r2SCAN+rVV10 run on a 3-atom Ir cluster on TiN(111), with a full layer of O in the places of the next N, unreacted with the surface (remark: this method missed its lab check; rests on an intact structure that is metastable against reacting with the surface; the flat form may be barely stable, or a saddle; an idealized termination) finished: energy of the heaped or upright form less the flat-lying form = -0.45 eV